Calculated properties

formula	case	method	remark	result
amorphous multicomponent oxide with In, Ga and Zn cations in a mole ratio of 2:1:2	Ga atom (bonded to 4 O; 3.98 Å from the defect) at an O vacancy holding two H (charge +2; as one H on metal and a hydroxyl; the missing O was bonded to 2 In and 1 Zn; nearest metals In at 1.8 Å, Zn at 2.5 Å, Zn at 2.7 Å, In at 2.8 Å and Zn at 3.2 Å)	r2SCAN	not checked against measurements; a learned potential made the glass; the structure isn't a minimum in HSE06; includes a lasting rearrangement of the glass; without the cell's charged background, about 0.2 eV higher per unit of positive charge; with the core hole its sign may differ	Ga 1s XPS binding energy shift (initial-state approximation) referenced to the mean of all Ga sites in the defect-free film 0.05 eV; initial-state ΔBE(Ga 1s) vs. the same atom without the defect -0.06 eV
Fe(110) with an adatom	reaction FeCl2* + CO(g) → FeCl2(CO)* at the added Fe atom (originally bonded to 4 Fe), 1.44 nm² cell	r²SCAN+rVV10	not checked against measurements; a ligand lies nearer to the terrace than to the adatom; a state may be metastable	reaction energy ΔE for taking up the ligand -2.29 eV
reaction RuCp2* → Ru(cyclo[CCHCHCHCH])(Cp)* + H* on Al-terminated RuAl(100) precovered with 16.1 H per nm²	slab cell with a surface area of 1.61 nm²	RPBE//rev-vdW-DF2	the barrier may be too high, as the path starts above the reactants' lowest state; the barrier may be too low, as DFT didn't follow the whole path	forward activation barrier from the adsorbed reactant 1.05 eV
Ru(0001)-(2×2) with 0.25 ML of O in hcp sites	Cl atom (bonded to Nb; one of 2 alike) of intact adsorbed NbCl5, coverage = 0.99/nm2	RPBE ΔSCF on r²SCAN+rVV10 geometries	its lab check passed, but had no case like this	Cl 2p3/2 binding energy (referenced to the Fermi level, calibrated to one measured line) 197.62 eV
amorphous HfO2 film on amorphous In3GaZn2O8	O atom (bonded to 1 H at 1.01 Å, 1 Zn at 1.99 Å and 2 In at 2.21 to 2.29 Å; bonded to the added H; 4.0 Å into the amorphous In3GaZn2O8 from the interface) at interstitial H (charge +1; 3.2 Å into the amorphous In3GaZn2O8 from the interface) in a stack	r²SCAN ΔSCF on HSE06 geometries	atoms' shifts narrowly missed their lab check; one small model of the interface	O 1s core-electron binding energy shift (ΔCEBE), zeroed at the interior average of the amorphous In3GaZn2O8 film without the defect 1.30 eV
cubic Y2O3	hafnium–silicon defect pair (Hf(Y)–Si(Y)), most stable configuration of each charge state	r2SCAN	the pair may not be bound; its two charges lie on unlike sites or axes; not checked against measurements	(2+/0) CTL above the VBM 3.60 eV; pressure coefficient of the (+2/0) charge transition level with respect to the valence band edge 29 meV/GPa; d(E_C − E_T)/dp, +2/0 level -2 meV/GPa
reaction AlH(dmap)* → Al(dmap)* + H* on Al/Cu-terminated η2-CuAl(001) (axes b < c < a)	dmap: 1-dimethylamino-2-propoxide	harmonic transition-state theory on r²SCAN+rVV10//rev-vdW-DF2	the same calculation in rev-vdW-DF2 missed its lab check on barriers	lg(k_fwd/s⁻¹) at 200 °C 6.0; lg(k_fwd/s⁻¹) at 300 °C 7.3; lg(k_fwd/s⁻¹) at 400 °C 8.2; log10 of the backward rate constant in site⁻¹ s⁻¹ at 300 °C and unit coverages 10.0
an extra N atom in amorphous Ru70Ta30	in one cell, at the most stable site, with nearby atoms Ru 2.03, Ta 2.06, Ta 2.07, Ta 2.17, Ru 2.24 Å away, without zero-point energy	PBEsol on rescaled r²SCAN geometries	not checked against measurements; a learned potential made the glass	incorporation energy per atom at the most stable site (N2 gas reference) -1.68 eV
α-quartz GeO2	hafnium–hafnium defect pair (Hf(Ge)–Hf(Ge)), charge +1, spin 1/2, about C1 symmetry, nucleus: Hf with 4 O at 1.91 to 2.09 Å, part of the defect, 2.09 Å from the atom with the most spin	r²SCAN on HSE06 geometries	a lower, rearranged state exists	atomic spin population (Voronoi partitioning) -0.008 electrons
hydroxylated monoclinic HfO2(-111), with 2.3 terminal OH and 2.3 bridging OH per nm²	I atom (bonded to Hf of the surface) of intact adsorbed SiI4, coverage 0.76 per nm²	r²SCAN on r²SCAN+rVV10 geometries	partly dissociated, with a bond stretched by over 18%; at best metastable, as a reacted form is lower	ground-state Bader charge of I -0.52 e; I Bader charge (core-hole state, incl. hole charge) 0.08 e; increase in the adsorbate's Bader electron population with the core hole (an overestimate of the charge transfer) 0.20
gaseous ZrCl(NH2)2	name: diamidochlorozirconium	binary-encounter-Bethe (BEB) theory on G0W0 levels//ωB97X-D3(BJ)	not checked against measurements	electron collisional ionisation rate coefficient in a Maxwellian plasma with kT_e = 2 eV 1.1e-15 m³/s; electron collisional ionisation rate coefficient in a Maxwellian plasma with kT_e = 3 eV 5.7e-15 m³/s; electron collisional ionisation rate coefficient in a Maxwellian plasma with kT_e = 5 eV 2.8e-14 m³/s; electron collisional ionisation rate coefficient in a Maxwellian plasma with kT_e = 10 eV 1.2e-13 m³/s
(0001) face of beta-Si3N4 carrying 6.0 NH2 sites and 6.0 NH sites per nm²	loss peak (mostly the antisymmetric N-H stretch of weakly hydrogen-bonded NH2 bonded to Si) in the infrared difference spectrum (after less before, reacting groups only, field normal to the surface, 20 cm-1 line width) of the step N-H* + SiHCl3 → N-SiHCl2* + HCl, 1.5 nm² per periodic cell	r²SCAN+rVV10	not checked against measurements; the product may have lower forms	lost infrared intensity, normalised to one cell and quoted for a single line of matching height 3.7 km/mol
Ge-I	indium–nitrogen defect pair (In(Ge)–N(Ge)), at the measured lattice, charge -1, spin 1/2, about C3v symmetry, nucleus: Ge with 4 Ge at 2.45 to 2.46 Å, 9.72 Å from the atom with the most spin, mean of 3 alike	DD-PBE0 on HSE06 geometries	the cell is far too small for this state; sensitive to the k-mesh; rough, as it's sensitive to the k-mesh; the isotropic part lacks core polarization	⁷³Ge Fermi contact hyperfine interaction -8.09 MHz; anisotropic ⁷³Ge hyperfine coupling constant b (A∥ = a + 2b) -0.15 MHz
amorphous multicomponent oxide with In, Ga and Zn cations in a mole ratio of 1:4:1	O atom (bonded to 1 In and 2 Ga; 2.88 Å from the defect) at an O vacancy (charge 0; the missing O was bonded to 3 Ga; nearest metals Ga at 2.2 Å, Ga at 2.3 Å, Ga at 2.3 Å, Zn at 2.8 Å and Ga at 3.1 Å)	r2SCAN	not checked against measurements; a learned potential made the glass; includes a lasting rearrangement of the glass; with the core hole its sign may differ	O 1s XPS binding energy shift (initial-state approximation) referenced to the mean of all O sites in the defect-free film 0.10 eV; initial-state ΔBE(O 1s) vs. the same atom without the defect -0.25 eV
bare InP(110)	etch step *In + *PH2 + HF(g) → *In-F + PH3(g) (HF turning PH2 into PH3; once the site has reacted with 2 HF), 1.47 nm² cell	r²SCAN+rVV10	the saddle covers only a later part of the step; so low a frequency is only rough	TS imag. freq. (lower limit) 97 cm⁻¹
rutile TiO2 supercell (16 formula units) with 1 La and 1 Sb substituting for Ti atoms	most favorable arrangement found, P1 symmetry, no external stress	r²SCAN+rVV10	not checked against measurements; the rutile cell is partly reconstructed; the rutile cell can't hold a distortion that may lower it	largest deviation of O from its ideal lattice site 0.51 Å
Si-doped AlSb (F-43m, 5.4×10²⁰ cm⁻³, 3.12% of Al sites substituted)	periodically repeated neutral impurity, at the pure host's r2SCAN+rVV10 lattice constants, SOC not included	HSE06 on r²SCAN geometries	not checked against measurements; a negative gap means that bands overlap	calculated E_LUMO − E_HOMO of the doped cell over the sampled k-points -0.105 eV
SiHF2* → SiF2* + H* on Pt(111)	-	optB88-vdW//rev-vdW-DF2	the same calculation in rev-vdW-DF2 missed its lab check; the saddle is mainly another motion than the bond's breaking	forward activation barrier from the adsorbed reactant 0.08 eV
CH3F* on Si-terminated Mo5Si3(110)	-	rev-vdW-DF2	this method missed its lab check	E_ads (negative if bound) -0.21 eV; reaction energy to form it from the gases CH4, HF and H2 0.90 eV
formation of Rh(CH2CHCH)(CO)2* and H* from Rh(CH2CHCH2)(CO)2* on the Al/Rh-terminated RhAl(110) slab with Al preadsorbed at an areal density of 15.8 nm⁻²	slab cell with a surface area of 1.01 nm²	r²SCAN+rVV10//rev-vdW-DF2	the same calculation in rev-vdW-DF2 missed its lab check on clean surfaces' barriers; the surface itself rearranges; it binds differently on the clean surface	difference in gas-referenced transition-state energy between the covered and clean surfaces (covered − clean) 2.00 eV
amorphous InGaZnO4 cooled from the melt at 3 K/ps	O atom (bonded to 2 Ga and 2 Zn; 3.84 Å from the defect) at interstitial H (charge -1; as a hydroxyl; nearest metals Ga at 2.3 Å, Zn at 2.4 Å, Zn at 2.5 Å, Zn at 2.6 Å and In at 2.6 Å)	r2SCAN	such values missed their lab check; a learned potential made the glass; it may ionize in a larger cell; metals trap two of the electrons, and in HSE06 such forms are almost never as stable as charge +1	¹⁷O quadrupole coupling constant (C_Q) 3.94 MHz; asymmetry parameter η of the electric field gradient tensor 0.59
pristine Al(111)	ordered monolayer of the phosphonic acid C4H11O3P (R-PO(OH)2 → RPO3H* + ½ H2, R = butyl)	optB88-vdW on rev-vdW-DF2 geometries	not checked against measurements; a thicker slab binds a little more weakly; a small difference, which magnifies errors	reaction energy per additional molecule as coverage goes from 3.63 to 4.15 nm⁻² (negative if favourable) -3.2 eV; reaction energy per additional molecule as coverage goes from 4.15 to 4.84 nm⁻² (negative if favourable) -2.4 eV
GaN:Mg,Si (16.7 and 16.7 cat%, respectively), layered hexagonal structure with the layers fixed flat	in-plane cell vectors of the wurtzite phase's (0001) plane scaled by 0% biaxial strain, one special quasi-random Ga32Mg8Si8N48 cell	r2SCAN	not checked against measurements	cell parameter a 3.171 Å; c 4.974 Å
aqueous half-reaction [TiOCl4]²⁻ + H2O + H⁺ + e⁻ ⇌ [TiCl4(OH)(H2O)]²⁻	-	ωB97M-V/C-PCM//B3LYP-D4 with no outer waters	the same calculation in ωB97M-V/SMD missed its lab check	standard electrode potential relative to the standard hydrogen electrode (SHE) 0.16 V